First-principles data

| formula | method | Sr-O bond length to the leaving ligand in the reactant [angstrom] | total Mayer-Wiberg bond order to the leaving ligand | relaxed force constant of the dissociating bond [N/m] | net charge on the dissociating ligand in the undissociated reactant from Bader analysis [e] | bond snapping energy (electronic, unrelaxed fragments) [kJ mol⁻¹] |
|---|---|---|---|---|---|---|
| gas-phase reaction Sr(OtBu)2 → Sr(OtBu) + OtBu | PBE0-D3(BJ) | 2.152 | 0.33 | 201 | -0.82 | 378 |